First-principles data

monoclinic C6H5AlO6P2 (P2_1/c) by r2SCAN + spin-orbit coupling -> valence spin splitting 0.00 meV, valence spin splitting coefficient α 0.00 eV Å, conduction spin splitting 0.00 meV, conduction spin splitting coefficient α 0.00 eV Å
triclinic C15H14CuIN6O2 (P-1) by r2SCAN + spin-orbit coupling -> valence spin splitting 0.00 meV, valence spin splitting coefficient α 0.00 eV Å, conduction spin splitting 0.00 meV, conduction spin splitting coefficient α 0.00 eV Å
monoclinic Ag2 Br6 Cs2 Pd1 (C2/m) by r2SCAN + spin-orbit coupling -> valence spin splitting 0.00 meV, valence spin splitting coefficient α 0.00 eV Å, conduction spin splitting 0.00 meV, conduction spin splitting coefficient α 0.00 eV Å
C7H11N3O3 (P-1) by r2SCAN + spin-orbit coupling -> valence spin splitting 0.00 meV, valence spin splitting coefficient α 0.00 eV Å, conduction spin splitting 0.00 meV, conduction spin splitting coefficient α 0.00 eV Å
orthorhombic strontium thiogallate (Cccm) by r2SCAN + spin-orbit coupling -> valence spin splitting 0.00 meV, valence spin splitting coefficient α 0.00 eV Å, conduction spin splitting 0.00 meV, conduction spin splitting coefficient α 0.00 eV Å
monoclinic I1 Nb2 Te6 (P2_1/c) by r2SCAN + spin-orbit coupling -> valence spin splitting 0.00 meV, valence spin splitting coefficient α 0.00 eV Å, conduction spin splitting 0.00 meV, conduction spin splitting coefficient α 0.00 eV Å
hexagonal As1 Ba3 Bi2 Na3 (P-62m) by r2SCAN + spin-orbit coupling -> valence spin splitting 0.00 meV, conduction spin splitting 0.00 meV
rhombohedral Ag3 Bi1 Se3 (R-3) by r2SCAN + spin-orbit coupling -> valence spin splitting 0.00 meV, valence spin splitting coefficient α 0.00 eV Å, conduction spin splitting 0.00 meV, conduction spin splitting coefficient α 0.00 eV Å
rhombohedral Ca1 La2 O6 Ti1 (R-3) by r2SCAN + spin-orbit coupling -> valence spin splitting 0.00 meV, valence spin splitting coefficient α 0.00 eV Å, conduction spin splitting 0.00 meV, conduction spin splitting coefficient α 0.00 eV Å
Sr3Si4P6 (P21/m) by r2SCAN + spin-orbit coupling -> valence spin splitting 0.00 meV, valence spin splitting coefficient α 0.00 eV Å, conduction spin splitting 0.00 meV, conduction spin splitting coefficient α 0.00 eV Å
CuInZrSe3 (Cmcm) by r2SCAN + spin-orbit coupling -> valence spin splitting 0.00 meV, valence spin splitting coefficient α 0.00 eV Å, conduction spin splitting 0.00 meV, conduction spin splitting coefficient α 0.00 eV Å
rhombohedral Br6 Pa1 Tl1 (R-3) by r2SCAN + spin-orbit coupling -> valence spin splitting 0.00 meV, valence spin splitting coefficient α 0.00 eV Å, conduction spin splitting 0.00 meV, conduction spin splitting coefficient α 0.00 eV Å
orthorhombic Cs2 Pt1 Sb2 (Cmcm) by r2SCAN + spin-orbit coupling -> valence spin splitting 0.00 meV, valence spin splitting coefficient α 0.00 eV Å, conduction spin splitting 0.00 meV, conduction spin splitting coefficient α 0.00 eV Å
monoclinic Al1 Na3 Te3 (P2_1/c) by r2SCAN + spin-orbit coupling -> valence spin splitting 0.00 meV, valence spin splitting coefficient α 0.00 eV Å, conduction spin splitting 0.00 meV, conduction spin splitting coefficient α 0.00 eV Å
orthorhombic Al6 O11 Sr2 (Pnnm) by r2SCAN + spin-orbit coupling -> valence spin splitting 0.00 meV, valence spin splitting coefficient α 0.00 eV Å, conduction spin splitting 0.00 meV, conduction spin splitting coefficient α 0.00 eV Å
orthorhombic As1 Mg2 N3 (Cmc2_1) by r2SCAN + spin-orbit coupling -> valence spin splitting 0.00 meV, conduction spin splitting 0.00 meV
orthorhombic ordered InSe0.25S0.75 (Pmn2_1) by r2SCAN + spin-orbit coupling -> valence spin splitting 4 meV, valence spin splitting coefficient α 0.09 eV Å, conduction spin splitting 0.00 meV
tetragonal Ca1 Ce1 F8 Na2 (I-4m2) by r2SCAN + spin-orbit coupling -> valence spin splitting 0.00 meV, conduction spin splitting 1 meV
rhombohedral platinum dioxide (R-3m) by r2SCAN + spin-orbit coupling -> valence spin splitting 0.00 meV, valence spin splitting coefficient α 0.00 eV Å, conduction spin splitting 0.00 meV, conduction spin splitting coefficient α 0.00 eV Å
Ag2HgSiSe4 (I-42m) by r2SCAN + spin-orbit coupling -> valence spin splitting 1 meV, valence spin splitting coefficient α 0.07 eV Å, conduction spin splitting 0.00 meV, conduction spin splitting coefficient α 0.13 eV Å
cubic H3 Na1 Ra1 (Pm-3m) by r2SCAN + spin-orbit coupling -> valence spin splitting 0.00 meV, valence spin splitting coefficient α 0.00 eV Å, conduction spin splitting 0.00 meV, conduction spin splitting coefficient α 0.00 eV Å
monoclinic S2 Se2 Si1 Sr2 (P2_1/m) by r2SCAN + spin-orbit coupling -> valence spin splitting 0.00 meV, valence spin splitting coefficient α 0.00 eV Å, conduction spin splitting 0.00 meV, conduction spin splitting coefficient α 0.00 eV Å
KBa4B3N6 (Im-3m) by r2SCAN + spin-orbit coupling -> valence spin splitting 0.00 meV, valence spin splitting coefficient α 0.00 eV Å, conduction spin splitting 0.00 meV, conduction spin splitting coefficient α 0.00 eV Å
monoclinic As4 Ba2 Ga2 Sr1 (C2/m) by r2SCAN + spin-orbit coupling -> valence spin splitting 0.00 meV, valence spin splitting coefficient α 0.00 eV Å, conduction spin splitting 0.00 meV, conduction spin splitting coefficient α 0.00 eV Å